DFT results

Pb₄Bi₃Fe₂Cr₃O₁₆ (Cm) was studied in r2SCAN+U, where its modulus of rigidity equals 28 GPa and its modulus of elasticity in tension equals 75 GPa.

Within r2SCAN meta-GGA, Ca9Pd (P-31m) is found to have a modulus of rigidity of 10 GPa and a modulus of elasticity in tension of 26 GPa.